LuTaO4 (space group P2/c), -3% biaxial strain in the (001) plane / PET-OMAD-S (machine-learned potential) / total energy per atom referenced to zero strain 13.87 meV/atom / mean biaxial stress (tension positive) -6.433 GPa
vacancy-ordered double perovskite Cs₂TeCl₆ (space group Fm3̄m), -0.5% uniaxial strain along [110] / GLLB-SC (remark: doubtful) / direction-averaged hole mass mh (harmonic mean) 2.327 mₑ
monoclinic Ga₅AlN₅P (space group Cm), +0.5% uniaxial strain along [010] / PBE / a 12.26 angstrom / lattice constant b 3.334 angstrom / c 7.915 angstrom / density ρ 5.094 g/cm³ / mean NN distance 1.991 angstrom / shortest N nearest-neighbour distance 1.935 angstrom
orthorhombic FePI (space group Pmn2₁) / revPBE (remark: doubtful: the gap is so narrow that the bands may be inverted) / direction-averaged hole mass mh (harmonic mean) 0.535 mₑ
rhombohedral Li₇TaO₆ (space group R3), +1.5% biaxial strain in the (0001) plane / PBE / atomic volume 9.6 Å^3/atom
rhombohedral ZnSnNAs (space group R3m) / PET-OMAD-S (machine-learned potential) / elastic modulus C11 96.95 GPa / elastic modulus C12 96.48 GPa / elastic modulus C13 64.48 GPa / elastic modulus C33 132.6 GPa / elastic modulus C44 27.34 GPa
monoclinic Ca₂Si₂S₃Te₃ (space group C2/m), on the lattice of Cd2Si2S3Te3 / rev-vdW-DF2 (remark: doubtful) / DOS within ~0.2 eV of EF 0.292 states/eV per atom
tetragonal K₂NiO₂ (space group I4/mmm), -2% biaxial strain in the (001) plane / PBEsol (remark: without LO-TO splitting) / highest optical phonon frequency at Γ 827 cm-1
rhombohedral BAl₅N₆ (space group R32) / PET-OMAD-S+D3(BJ) (machine-learned potential) / atomic volume 9.3 Å^3/atom
orthorhombic ordered Mg₀.₂₅Cd₀.₇₅S (space group Amm2) / PBE / a 4.155 angstrom / lattice constant b 8.302 angstrom / c 11.73 angstrom / density ρ 4.021 g/cm³ / mean NN distance 2.518 angstrom
hexagonal HfTe₂ (space group P6₃/mmc) / r²SCAN+D3(BJ) / calculated band-gap energy 0.00 eV
MnPTe3 (space group C2/m), -3% biaxial strain in the (001) plane / LDA / DOS within ~0.2 eV of EF 0.488 states/eV per atom / largest single-site spin moment (m_max) 2.195 μB